Simulation summary

r2SCAN+rVV10 gives the reaction Ta-O + HF → Ta-F + H-O of one molecule with one Ta-O bond in non-crystalline Ta2O5 (one representative site, d(Ta–O) = 1.84 Å, ∠Ta–O–Ta = 145°, attacked Ta bound to 6 O, leaving O to 2 Ta) (remark: a learned potential made the glass) a ZPE correction to the energy of the unreacted molecule next to the bond (relative to the free gas and bare glass) of 0.08 eV.